Calculated properties

[r2SCAN meta-GGA] amorphous In-Ga mixed oxide with a molar In-to-Ga ratio of 2:1, O atom (bonded to 3 In; 3.03 Å from the defect) at an O vacancy (charge 0; the missing O was bonded to 2 In and 1 Ga; nearest metals In at 1.9 Å, In at 2.1 Å, Ga at 2.2 Å, In at 3.6 Å and In at 3.6 Å) (remark: such values missed their lab check; a learned potential made the glass; it may ionize in a larger cell): ¹⁷O quadrupole coupling C_Q (eQV_zz/h) = 5.33 MHz, asymmetry parameter η of the electric field gradient tensor = 0.18
[r²SCAN on HSE06 geometries] AlN, Hf–Zr defect pair (Hf_{Al}–Zr_{Al}), charge -1, spin 1/2, about Cs symmetry, nucleus: Hf with 5 N at 2.08 to 2.86 Å, part of the defect, 2.78 Å from the atom with the most spin: spin-up minus spin-down electron count in the atom's Voronoi cell = 0.181 electrons
[r²SCAN+rVV10] clean amorphous InGaZnO4 surface, band of the antisymmetric deformation of CH3 bonded to Ga (mixed with the antisymmetric deformation of CH3 bonded to Al; 2 modes per cell) at the reacting site before the step AlMe2* → AlMe* + Me* (earlier: AlMe3 monomer dissociates at its bond to Me), A_cell = 1.2 nm² (remark: not checked against measurements; one small patch, and a learned potential made the glass): IR intensity per cell with the field normal to the surface = 2.6 km/mol
[r2SCAN meta-GGA] cubic GaAs (F-43m), Ge_Ga at the perfect screw dislocation, Burgers vector 1/2⟨110⟩, line along ⟨110⟩, core structure: glide set, reconstructed with a double period, one defect per 16.0 Å of line (remark: this method missed its lab check in Si): segregation energy to the dislocation for charge state +1, sign chosen so that positive means attraction = 0.40 eV
[r²SCAN+rVV10] stibnite Sb2S3 (Pnma), W interstitial defect (W_{i}) (remark: the spin is unsure; a lower state may be missing; this charge state isn't settled): W local moment for q = +5 (PAW sphere) = 0.76 Bohr magnetons, W local moment for q = +3 (PAW sphere) = 2.02 Bohr magnetons, W local moment for q = -1 (PAW sphere) = 0.54 Bohr magnetons
[PBEsol ΔSCF on r²SCAN+rVV10 geometries] bare (010) surface of NiSi (space group Pnma, b < a and b < c), N atom (bonded to 2 C and Ta, and to Ni of the surface) of intact adsorbed Ta(NMe2)5, adsorbate coverage of 0.44 per nm² (remark: its lab check passed, but had no case like this; the thin slab distorts; the surface is metastable, as it has a lower form; at best metastable, as a reacted form is lower): EB(N 1s) (EF = 0, calibrated to one experimental line) = 398.68 eV
[CCSD(T)//ωB97X-D3(BJ)] reaction of SiCl3I with HI to form SiCl2I2 and HCl in the gas phase (remark: the same calculation in ωB97M-V missed its lab check on activation energies; its basis overbinds saddles with such heavy atoms, so the barrier is probably too low): activation enthalpy ΔH‡ at 298 K for the singlet pathway from isolated reactants = 179.9 kJ mol⁻¹
[r²SCAN+rVV10] clean α-Al2O3(0001) slab, C atom (bonded to 2 H and O, and to O of the surface) of intact adsorbed HCHO, adsorbate coverage of 0.73 per nm²: carbon–hydrogen bond length = 1.09 Å, carbon–oxygen bond length = 1.36 Å, adsorbate–surface C–O bond length = 1.54 Å, height relative to the topmost heavy atom of the surface before adsorption = 1.5 Å
[B3LYP-D4/C-PCM] third transition state for Si–Ge bond cleavage in SiH(GeH3)F-GeH3 (SiGe cluster model) by HF in water, 3 further explicit waters, etchant at 1 mol/L, associative path; at this point: H transfer: abs(ν_imag) = 500 1/cm
[PBEsol on rescaled r²SCAN geometries] cubic WN (Pm-3m), C at a vacancy trap on the N sublattice, C neighboring 4 W, incl. N vacancy formation, μ_C from CH4 with H2 as product, μ_N from pure N (remark: not checked against measurements): energy of solution ΔE_sol (ZPE not included) = 3.67 eV, dissolution energy with r2SCAN zero-point correction = 3.14 eV
[r2SCAN meta-GGA] Al (Fm-3m), Mn-Ti pair (Mn on Al's site and Ti on Al's site), 108-site supercell, 4.91 Å apart, on lattice sites 4.88 Å apart, sharing 2 host neighbours, antiparallel moments: nearest Ti–Al separation = 2.80 Å, Ti off-site displacement = 0.01 Å
[DFT (PBEsol)] O diffusion along the Σ5 (210)[001] symmetric tilt grain boundary in bcc Nb (remark: the same calculation in r2SCAN missed its lab check): ΔE_seg (reference: most stable solute site in bulk Nb, negative = segregation favored) = -0.47 eV